First-principles data

Formula & Symmetry & Case & Functional & Work function [eV] \\
\hline
La3Ni13B2 & P6/mmm & (0001) surface, ending in 2 Ni over La & r2SCAN & 3.4 \\
FeAl$_2$ & #70 & (111) slab, top layer Al, then Al and Fe & r2SCAN & 4.1 \\
La$_5$Pb$_3$ & #193 & (10$\bar{1}$0) slab, top layer La, then La and Pb & r2SCAN & 2.8 \\
Ce$_3$Al$_4$Si$_6$ & #164 & (0001) slab, top layer Al, then Si and Ce & r2SCAN & 4.2 \\
Ni$_2$Pd$_5$ & #139 & (101) slab, top layer Pd, then Ni & r2SCAN & 4.7 \\
Ba$_{14}$Cu$_2$In$_4$N$_7$ & #10 & (010) slab, top layer 2 Ba (out of Ba$_7$CuN$_2$), then 2 In & r²SCAN+rVV10 & 2.5 \\
YbMo6Se8 & R-3 & (11-20) surface, ending in half a plane of Se over half a plane of Se and Mo & r2SCAN & 5.2 \\
YNiC$_2$ & #38 & (011) slab, top layer a half layer of Y, then Ni & r2SCAN & 2.4 \\